crystal & space group & system & theory & remark & ²⁷Al isotropic hyperfine coupling constant [MHz] & axial part b of the aluminum-27 hyperfine interaction (A∥ = A_iso + 2b) [MHz] \\
\hline
wurtzite AlN & #186 & substitutional boron on the aluminum site next to substitutional germanium on the aluminum site, charge 0, spin 1/2, about C1 symmetry, nucleus: Al with 4 N at 1.88 to 1.90 Å, 6.12 Å from the atom with the most spin & r2SCAN on HSE06 geometries & this charge is never the stable one; rough, as it's sensitive to the k-mesh; the isotropic part lacks core polarization & 40.7 & 1.18 \\
corundum (Al2O3) & - & substitutional hafnium on the aluminum site next to substitutional hafnium on the aluminum site, charge +1, spin 1/2, about D3 symmetry, nucleus: Al with 6 O at 1.81 to 2.00 Å, 2.92 Å from the atom with the most spin, mean of 6 alike & DD-PBE0 on HSE06 geometries & the isotropic part lacks core polarization & 3.64 & 0.39 \\